{"compound": "NbRu3Ge2(110) surface", "space_group": "#123", "system": "10.6 Å thick layer", "method": "MACE-MPA-0 (machine-learned potential)", "surface energy [J/m^2]": 1.60}
{"compound": "NaRuPb2O6", "space_group": "P21/c", "system": "(001) surface, 16.1 Å film", "method": "DFT-r2SCAN", "net magnetization [Bohr magnetons per atom]": 0.14}
{"compound": "V2Ru3Ge2(11-20) surface", "space_group": "#160", "system": "4.1 Å thick layer", "method": "DFT-r2SCAN", "surface energy [J/m^2]": 2.12}
{"compound": "NbPt2(110) surface", "space_group": "#71", "system": "11.4 Å thick layer", "method": "DFT-r2SCAN", "workfunction [eV]": 4.90}
{"compound": "Sc2InAl3N6", "space_group": "P-3m1", "method": "DFT (LDA)", "calculated maximum gap around the Fermi energy [eV]": 1.081, "calculated energy gap between occupied and unoccupied states [eV]": 1.081}
{"compound": "V5Ge", "space_group": "#65", "method": "BLYP", "remark": "doubtful: it includes the strain energy of another functional's geometry", "ΔH_f [eV atom⁻¹]": -0.07}
{"compound": "Fe5Ir(010) surface", "space_group": "#65", "system": "4.3 Å thick layer", "method": "DFT-HSE06", "density of states within about 0.2 eV of the Fermi energy [states/eV per atom]": 0.292, "electron spin polarization in an energy window around E_F [%]": -45.07, "maximum atom-resolved spin moment [Bohr magnetons]": 3.372}
{"compound": "wolframite-type NiMoO4", "system": "Au_Ni, substituted fraction x = 1/4", "method": "PBEsol+SOC", "remark": "not the ground state; doubtful: the moment doesn't fit the electron count, so bands are partly filled on this k-mesh", "total magnetic moment per cell [Bohr magnetons]": 5.6, "maximum atom-resolved spin moment [Bohr magnetons]": 1.481, "largest magnitude of the atomic orbital moment μ_L [Bohr magnetons]": 0.150}
{"compound": "ZrTiAg", "system": "thin (100)-oriented layer, t ≈ 9 Å, outermost Ag atoms replaced with Hg", "method": "DFT-HSE06", "calculated VBM–CBM gap [eV]": 0.00}
{"compound": "MnPt4Co3Ni", "space_group": "#44", "method": "SevenNet-0 (machine-learned potential)", "volume per atom [Å3/atom]": 13.4}
{"compound": "TiTa3Co7Cu", "space_group": "#156", "system": "Vac_Co^{×} (next to 6 Co), 36 atoms/cell", "method": "OFR2", "density of states within about 0.4 eV of the Fermi energy [states/eV per atom]": 1.389, "electron spin polarization in an energy window around E_F [%]": -17.90, "total magnetic moment per cell [Bohr magnetons]": 15.4, "maximum atom-resolved spin moment [Bohr magnetons]": 1.090}
{"compound": "Ca2Cu3Ge", "space_group": "#194", "system": "Si_Ge, substituted fraction x = 1/6", "method": "PET-MAD-S 1.6 (machine-learned potential)", "substitution energy E_sub [eV]": 0.05}
{"compound": "Co2PtNi9", "space_group": "P-3m1", "method": "DFT-r2SCAN", "ΔH_f [eV atom⁻¹]": -0.02}
{"compound": "ScZn2Ga", "space_group": "P4/mmm", "method": "MACE-MPA-0 (machine-learned potential)", "ΔH_f [eV atom⁻¹]": -0.40}
{"compound": "AgZnGa", "space_group": "#156", "method": "DFT-HSE06", "volume per atom [Å3/atom]": 16.8}
{"compound": "Ti3Fe2Al", "space_group": "#123", "system": "Fe_Ti^{×} (13-fold site), 24-atom cell, μ_i = μ_i(pure element)", "method": "DFT-PBEsol", "defect formation enthalpy ΔH_f [eV]": 0.72}